Formula & Symmetry & Case & Functional & Remark & Substitution energy [eV] \\
\hline
intermetallic MoAl$_{4}$ & P1 & $\mathrm{Cd_{Al}}$ (site 2 of 7), 1/24 substitution & DFT-PBEsol & doubtful: it relaxed to a cell whose proportions differ from the given one's by over 8% & 1.41 \\
Cs$_{3}$MoO$_{3}$F$_{3}$ & R3 & $\mathrm{W_{Mo}}$, 1/4 substitution & DFT-HSE06 & doubtful: two programs disagree under PBEsol & -0.85 \\
strontium platinum hydride SrPtH$_{4}$ & Immm & $\mathrm{Au_{Pt}}$, 1/6 substitution & DFT-r2SCAN & doubtful & 2.03 \\
zirconium nickel silicide ZrNiSi$_{2}$ & Cmcm & $\mathrm{Cu_{Ni}}$, 1/8 substitution & DFT (LDA) & doubtful: it includes the strain energy of another functional's geometry & 1.48 \\
lanthanum rhodium silver arsenide La$_{2}$Rh$_{4}$AgAs$_{3}$ & C222 & $\mathrm{Cu_{Rh}}$ (site 2 of 3), 1/12 substitution & DFT-PBEsol & - & 1.16 \\
Sc3NiAu2 & P4/mmm & Pt substituting for Au, 1 in 8 & DFT (LDA) & doubtful: it includes the strain energy of another functional's geometry & -0.80 \\
Cs2WSBr5 & I4mm & N substituting for S, 1 in 4 & PET-MAD-S 1.6 (machine-learned potential) & - & 0.40 \\
InGaAl₃N₅ & Cm, No. 8 & Si_Al (site 2 of 3), 1 out of 9 & DFT-r2SCAN & - & 2.17 \\
zirconium gallium nitride Zr$_{2}$GaN & P6$_{3}$/mmc & $\mathrm{Hf_{Zr}}$, 1/16 substitution & r2SCAN+SOC & - & 0.11 \\
CrCuAl & P4/nmm & Zn substituting for Al, 1 in 8 & PET-OMAD-S (machine-learned potential) & - & 0.63 \\
intermetallic Y$_{2}$AuZn$_{7}$ & C222 & $\mathrm{In_{Zn}}$ (site 2 of 5), 1/21 substitution & DFT-r2SCAN & - & -0.03 \\
IrRh4 & R-3m & Pd substituting for Rh (next to 3 Ir and 9 Rh), 1 in 28 & PET-OMat-S (machine-learned potential) & - & 0.33 \\
intermetallic MoZn$_{6}$ & Fm-3m & $\mathrm{Cu_{Zn}}$, 1/24 substitution & PET-OMAD-S (machine-learned potential) & - & 0.67 \\
intermetallic Sr$_{3}$Au$_{4}$Al$_{2}$ & C2/m & $\mathrm{Cu_{Au}}$ (3-fold site), 1/12 substitution & AM05 & doubtful: it includes the strain energy of another functional's geometry & 1.35 \\
intermetallic Sc$_{2}$Ir & Fd-3m & $\mathrm{W_{Sc}}$ (6-fold site), 1/16 substitution & TPSS & doubtful: it includes the strain energy of another functional's geometry & 1.13 \\
Fe11Si5 & Pm-3m & Sb substituting for Fe (next to 8 Fe), 1 in 22 & SevenNet-l3i5 (machine-learned potential) & - & 1.59 \\